According to r²SCAN, orthorhombic ZrTi2N4 [Cmcm] has a net magnetic moment of 0.0 μB/atom.